one-shot HSE06 on r2SCAN+rVV10 orbitals and geometries run on slab model of the monoclinic Hf0.5Zr0.5O2 (-111) surface (P21/c, free-standing, 6 cation layers), Hf and Zr in alternate planes, 2×1 cell, bare, doped with 2 Y for Hf and 1 O vacancy per 88 Å² cell, dopants in the second cation layer (remark: not checked against measurements; includes a move of the O vacancy to the surface) finished: doping reaction energy (reactant: bixbyite Y2O3, by-product: monoclinic HfO2) = 0.446 eV per Y
one-shot HSE06 on r2SCAN+rVV10 orbitals and geometries run on slab model of the monoclinic HfO2 (111) surface (P21/c, free-standing, 6 cation layers), bare, doped with 2 Y for Hf and 1 O vacancy per 49 Å² cell, dopants in the second cation layer (remark: not checked against measurements) finished: doping reaction energy (reactant: bixbyite Y2O3, by-product: monoclinic HfO2) = 0.103 eV per Y